[r2SCAN+rVV10] SrRhSb(100) (P21/c), Sr-terminated, with Sb beneath: surface energy = 0.71 J m-2